Simulation summary

Compound, Symmetry, System, Theory, Remark, Result
monoclinic HfO2, P21/c, "W on Hf's site next to a vacancy of O, on the O site with 3 Hf neighbours at a mean 2.08 Å, net spin 2 μB at charge 0 and 3 μB at charge -1, in a metastable form at charge 0", HISS, "such barriers missed their lab check, and real ones can be far lower", classical capture barrier from the configuration-coordinate curves (electron capture at charge 0) 0.07 eV; Marcus capture barrier (electron capture at charge 0) 0.06 eV
α-quartz silicon(IV) oxide, P3_221, "C–K defect pair (C_{O}–K_{i}), net spin 2 μB at charge +1 and 1 μB at charge 0, in a metastable form at charge 0", HISS, "such barriers missed their lab check, and real ones can be far lower", classical capture barrier from the configuration-coordinate curves (electron capture at charge +1) 1.92 eV; Marcus capture barrier (electron capture at charge +1) 1.49 eV
cadmium(II) telluride (CdTe), -, "native Te interstitial (Te_{i}), net spin 0 μB at charge +2 and 1 μB at charge +1", HSE06, "the same atoms are lower as another defect; one vibration describes it poorly; such barriers missed their lab check, and real ones can be far lower", classical capture barrier from the configuration-coordinate curves (hole capture at charge +1) 0.43 eV
cassiterite (tin(IV) oxide), -, "O-site vacancy (V_{O}), net spin 1 μB at charge +1 and 0 μB at charge 0", HSE06, "from an extrapolated curve; such barriers missed their lab check, and real ones can be far lower", classical capture barrier from the configuration-coordinate curves (electron capture at charge +1) 0.04 eV; Marcus capture barrier (electron capture at charge +1) 0.06 eV; Marcus capture barrier (hole capture at charge 0) 0.83 eV
indium monophosphide (InP), -, "Na replacing In (Na_{In}), net spin 0 μB at charge 0 and 1 μB at charge -1", HISS, "the spin is unsure; one vibration describes it poorly; such barriers missed their lab check, and real ones can be far lower", classical capture barrier from the configuration-coordinate curves (electron capture at charge 0) 0.21 eV
gallium mononitride (GaN), -, "Cd–vacancy defect pair (Cd_{Ga}–V_{Ga}), net spin 2 μB at charge -2 and 1 μB at charge -3", r²SCAN, "the pair isn't bound at some charges; from an extrapolated curve; such barriers missed their lab check, and real ones can be far lower", classical capture barrier from the configuration-coordinate curves (electron capture at charge -2) 0.03 eV; classical capture barrier from the configuration-coordinate curves (hole capture at charge -3) 2.02 eV
zinc-blende GaP, F-43m, "Zr on Ga's site, net spin 0 μB at charge +1 and 1 μB at charge 0", r²SCAN, "from an extrapolated curve; such barriers missed their lab check, and real ones can be far lower", classical capture barrier from the configuration-coordinate curves (electron capture at charge +1) 1.24 eV
zinc-blende carborundum, -, "Be replacing Si (Be_{Si}), net spin 1 μB at charge -1 and 0 μB at charge -2", HSE06, "from an extrapolated curve; such barriers missed their lab check, and real ones can be far lower", classical capture barrier from the configuration-coordinate curves (hole capture at charge -2) 0.44 eV
Cu2O, Pn-3m, "Cl on O's site, net spin 0 μB at charge +1 and 1 μB at charge 0", HISS, "it has rearranged away from the named sites; one charge is never the lowest (negative U); one vibration describes it poorly; such barriers missed their lab check, and real ones can be far lower", classical capture barrier from the configuration-coordinate curves (hole capture at charge 0) 1.20 eV
baddeleyite (zirconium oxide), -, "As replacing O (As_{O}), on the O site with 3 Zr neighbours at a mean 2.09 Å, net spin 1 μB at charge +6 and 0 μB at charge +5, in a metastable form at charge +5", DD-r²SCAN, "it has rearranged away from the named sites; one charge is never the lowest (negative U); an unsure charge correction; the host also self-traps holes; such barriers missed their lab check, and real ones can be far lower", classical capture barrier from the configuration-coordinate curves (hole capture at charge +5) 0.00 eV; Marcus capture barrier (hole capture at charge +5) 0.00 eV
CaF2, Fm-3m, "vacancy of Ca, net spin 1 μB at charge -1 and 0 μB at charge -2", HSE06, "one vibration describes it poorly; from an extrapolated curve; such barriers missed their lab check, and real ones can be far lower", classical capture barrier from the configuration-coordinate curves (hole capture at charge -2) 0.08 eV
anatase titanium(IV) oxide, -, "Mn replacing Ti (Mn_{Ti}), net spin 4 μB at charge -1 and 5 μB at charge -2", DD-r²SCAN, "a lower electronic state was found; from an extrapolated curve; such barriers missed their lab check, and real ones can be far lower", classical capture barrier from the configuration-coordinate curves (electron capture at charge -1) 0.07 eV; Marcus capture barrier (electron capture at charge -1) 0.08 eV
cubic indium sesquioxide, -, "Ti–vacancy defect pair (Ti_{In}–V_{O}), on the In site with 6 O neighbours at a mean 2.19 Å, net spin 1 μB at charge +2 and 0 μB at charge +1, in a metastable form at charge +1", HISS, "a lower state was found; one charge is never the lowest (negative U); the pair isn't bound at some charges; from an extrapolated curve; such barriers missed their lab check, and real ones can be far lower", classical capture barrier from the configuration-coordinate curves (electron capture at charge +2) 0.03 eV; Marcus capture barrier (electron capture at charge +2) 0.05 eV
β-trisilicon tetranitride, -, "O–vacancy defect pair (O_{N}–V_{N}), on the N site with 3 Si neighbours at a mean 1.73 Å and the N site with 3 Si neighbours at a mean 1.74 Å, net spin 0 μB at charge 0 and 1 μB at charge -1, in a metastable form at charge 0", DD-r²SCAN, "from an extrapolated curve; such barriers missed their lab check, and real ones can be far lower", classical capture barrier from the configuration-coordinate curves (electron capture at charge 0) 1.07 eV
gallium monoarsenide (GaAs), -, "Bi replacing Ga (Bi_{Ga}), net spin 0 μB at charge +2 and 1 μB at charge +1", r²SCAN, "from an extrapolated curve; such barriers missed their lab check, and real ones can be far lower", classical capture barrier from the configuration-coordinate curves (electron capture at charge +2) 1.10 eV
h-boron nitride, P6_3/mmc, "B-site vacancy (V_{B}), net spin 1 μB at charge -2 and 0 μB at charge -3, in a metastable form at charge -3", DD-r²SCAN, "an unsure charge correction; such barriers missed their lab check, and real ones can be far lower", classical capture barrier from the configuration-coordinate curves (electron capture at charge -2) 0.26 eV; Marcus capture barrier (electron capture at charge -2) 0.12 eV
β-gallia, C2/m, "vacancy–H defect pair (V_{Ga}–H_{i}), on the Ga site with 4 O neighbours at a mean 1.84 Å, net spin 1 μB at charge +1 and 2 μB at charge 0, in a metastable form at charge +1", HISS, "may be a broken-symmetry spin state; one charge is never the lowest (negative U); the spin is unsure; the host also self-traps holes; from an extrapolated curve; such barriers missed their lab check, and real ones can be far lower", classical capture barrier from the configuration-coordinate curves (hole capture at charge 0) 0.00 eV
wurtzite ZnO, P63mc, "Mo on Zn's site, net spin 0 μB at charge +4 and 1 μB at charge +3", HSE06, "an unsure charge correction; from an extrapolated curve; such barriers missed their lab check, and real ones can be far lower", classical capture barrier from the configuration-coordinate curves (electron capture at charge +4) 0.20 eV
diamond cubic Si, Fd-3m, "Ge on Si's site next to interstitial Si, net spin 1 μB at charge +1 and 0 μB at charge 0, in a metastable form at charge +1", r²SCAN, "it has rearranged away from the named sites; one charge is never the lowest (negative U); one vibration describes it poorly; from an extrapolated curve; such barriers missed their lab check, and real ones can be far lower", classical capture barrier from the configuration-coordinate curves (electron capture at charge +1) 0.26 eV
C, Fd-3m, "Mg on C's site next to a vacancy of C, net spin 1 μB at charge +1 and 0 μB at charge 0", r²SCAN, "the spin is unsure; may be a broken-symmetry spin state; such barriers missed their lab check, and real ones can be far lower", classical capture barrier from the configuration-coordinate curves (hole capture at charge 0) 0.00 eV; Marcus capture barrier (hole capture at charge 0) 0.00 eV
ordered Hf0.5Zr0.5O2, Pc, "Hf-site vacancy (V_{Hf}), net spin 0 μB at charge 0 and 1 μB at charge -1", HSE06, "the same atoms are lower as another defect; a lower electronic state was found; the carrier changes its orbital on the way; one vibration describes it poorly; from an extrapolated curve; such barriers missed their lab check, and real ones can be far lower", classical capture barrier from the configuration-coordinate curves (electron capture at charge 0) 0.02 eV
indium gallium zinc oxide (InGaZnO4), P2/m, "Mg–F defect pair (Mg_{Zn}–F_{i}), with its cations ordered, net spin 1 μB at charge 0 and 0 μB at charge -1", HISS, "the same atoms are lower as another defect; the carrier changes its orbital on the way; such barriers missed their lab check, and real ones can be far lower", classical capture barrier from the configuration-coordinate curves (electron capture at charge 0) 0.09 eV; Marcus capture barrier (electron capture at charge 0) 0.13 eV; Marcus capture barrier (hole capture at charge -1) 0.01 eV
antiferrodistortive strontium titanium oxide, -, "Au replacing Ti (Au_{Ti}), net spin 1 μB at charge 0 and 0 μB at charge -1", HISS, "one charge is never the lowest (negative U); depends on the cell's size; may include a distortion of the host itself; such barriers missed their lab check, and real ones can be far lower", classical capture barrier from the configuration-coordinate curves (electron capture at charge 0) 0.05 eV; Marcus capture barrier (electron capture at charge 0) 0.05 eV; classical capture barrier from the configuration-coordinate curves (hole capture at charge -1) 0.18 eV; Marcus capture barrier (hole capture at charge -1) 0.12 eV
alpha-aluminium oxide, R-3c, "Co replacing Al (Co_{Al}), net spin 1 μB at charge +1 and 0 μB at charge 0", HISS, "such barriers missed their lab check, and real ones can be far lower", classical capture barrier from the configuration-coordinate curves (hole capture at charge 0) 0.04 eV; Marcus capture barrier (hole capture at charge 0) 0.03 eV